DFT results

Calculations on In3BP4 (P-43m, cubic) (at 1 GPa) with GLLB-SC yield a hole effective mass (harmonic mean over directions) of 0.499 m0. Calculations on Cs2AgBiF6 (Fm-3m) with DFT-PBE yield a hole effective mass (harmonic mean over directions) of 0.754 m0. With DFT-PBE, we obtain for Pb2HfTiO6 (Amm2, orthorhombic) a hole effective mass (harmonic mean over directions) of 0.552 m0. Calculations on an ultrathin sheet of TiSn2S4Se2 with DFT-PBE (remark: doubtful: the gap is so narrow that the bands may be inverted) yield a hole effective mass (harmonic mean over directions) of 0.306 m0. Calculations on YScInN3 (P3m1) (-3% uniaxial strain along [0001], other dimensions held) with DFT-r2SCAN yield a hole effective mass (harmonic mean over directions) of 0.604 m0. With DFT-PBE, we obtain for Sn2CO6 (C222, orthorhombic) (remark: doubtful) a hole effective mass (harmonic mean over directions) of 5.200 m0. Calculations on NaHZnSiO4 (P2_12_12_1, orthorhombic) (+1.5% biaxial strain in the (100) plane) with DFT-PBEsol (remark: doubtful: the k-points may have missed a band edge, or a crossing of bands) yield a hole effective mass (harmonic mean over directions) of 2.090 m0. With DFT-PBEsol, we obtain for α-NaVO3 (+0.5% biaxial strain in the (100) plane) (remark: doubtful) a hole effective mass (harmonic mean over directions) of 4.342 m0. With AM05, we obtain for Sn2GeSiO6 (R3, rhombohedral) a hole effective mass (harmonic mean over directions) of 0.503 m0. With DFT-PBEsol, we obtain for Mg2CdZn2O5 (R3m, rhombohedral) (+1.5% uniaxial strain along [0001]) a hole effective mass (harmonic mean over directions) of 0.680 m0, a ΔE vs. the undeformed cell of 1.486 meV per atom and a stress along the uniaxial loading direction (positive for tension) of 2.670 GPa. With DFT (LDA), we obtain for ScIn2B3N6 (P31m, trigonal) a hole effective mass (harmonic mean over directions) of 1.537 m0. Calculations on AlGa5N6 (Cm, monoclinic) with DFT (LDA) yield a hole effective mass (harmonic mean over directions) of 0.447 m0. With DFT-r2SCAN, we obtain for AlBN2 (Pmma) (at 4.5 GPa) a hole effective mass (harmonic mean over directions) of 1.418 m0. With DFT (LDA), we obtain for AlCdInO4 (R3m, rhombohedral) a hole effective mass (harmonic mean over directions) of 2.414 m0. Calculations on LaScO3 (R-3c, rhombohedral) (on the lattice of LaLuO3) with DFT-r2SCAN yield a hole effective mass (harmonic mean over directions) of 0.902 m0. Calculations on CrO3 (Ama2, orthorhombic) (+1.6% biaxial strain in the (010) plane) with PBE+D3(BJ) (remark: doubtful) yield a hole effective mass (harmonic mean over directions) of 2.617 m0. With DFT-PBE, we obtain for Cd2As3I (C2/c, monoclinic) (+4.5% biaxial strain in the (001) plane) a hole effective mass (harmonic mean over directions) of 0.424 m0. Calculations on Si2GeO6 (C222) (-1% uniaxial strain along [100]) with DFT-PBEsol (remark: doubtful) yield a hole effective mass (harmonic mean over directions) of 2.774 m0. With DFT-PBE, we obtain for ZrGe3Si2N8 (Pm, monoclinic) (remark: doubtful) a hole effective mass (harmonic mean over directions) of 1.495 m0. Calculations on a sheet of W2MoS6 (+1.2% uniaxial strain along a shortest lattice vector) with DFT-PBE (remark: doubtful) yield a hole effective mass (harmonic mean over directions) of 0.450 m0. With LAK, we obtain for CaPb3Se2S2 (P4/mmm, tetragonal) a hole effective mass (harmonic mean over directions) of 0.137 m0. Calculations on Li3NO4 (Pnma, orthorhombic) with DFT (LDA) (remark: doubtful) yield a hole effective mass (harmonic mean over directions) of 4.517 m0. Calculations on Sr2HfTiO6 (Amm2, orthorhombic) (+1.5% biaxial strain in the (001) plane) with DFT-r2SCAN (remark: doubtful) yield a hole effective mass (harmonic mean over directions) of 1.431 m0. With DFT-PBE, we obtain for Ge3Si3N8 (C2, monoclinic) (+1.2% uniaxial strain along [100]) (remark: doubtful) a hole effective mass (harmonic mean over directions) of 1.436 m0. Calculations on HfTi3O8 (C2/m, monoclinic) (+2.4% shear strain between [001] and [010]) with DFT-PBE yield a hole effective mass (harmonic mean over directions) of 2.908 m0, a ΔE vs. the undeformed cell of 2.239 meV per atom and a shear component of the stress tensor of 2.674 GPa. With DFT (LDA), we obtain for BiNbO4 (Cmmm, orthorhombic) a hole effective mass (harmonic mean over directions) of 0.359 m0. Calculations on Al4P3As (Amm2) with optB88-vdW yield a hole effective mass (harmonic mean over directions) of 0.306 m0. With DFT-PBEsol, we obtain for high tridymite (SiO2) (+2.4% uniaxial strain along [11-20]) (remark: doubtful) a hole effective mass (harmonic mean over directions) of 1.552 m0. With DFT-PBE, we obtain for GaPO4 (I-4, tetragonal) (remark: doubtful) a hole effective mass (harmonic mean over directions) of 5.046 m0. Calculations on InAl2GaAs3Sb (P1, triclinic) (P1 order with 58% unlike pairs) with DFT-r2SCAN yield a hole effective mass (harmonic mean over directions) of 0.166 m0 and an energy relative to the Cm ordering with 54% unlike pairs of 0.591 meV per atom. Calculations on GaAlN2 (P3m1, trigonal) (+2% biaxial strain in the (0001) plane) with DFT-PBEsol yield a hole effective mass (harmonic mean over directions) of 0.610 m0, a ΔE vs. the undeformed cell of 11.40 meV per atom and a mean in-plane stress (negative in compression) of 8.233 GPa. Calculations on LiBiO3 (R-3c, rhombohedral) (at 7.5 GPa) with revTPSS (remark: doubtful) yield a hole effective mass (harmonic mean over directions) of 2.414 m0.